First-principles data

Compound; Space group; Functional; Remark; Mixing energy relative to SrW2S6 and SrMo2S6 in the C2/m structure [meV atom⁻¹]
SrMoWS6; C2; r2SCAN0; doubtful: it includes the strain energy of another functional's geometry; -2.395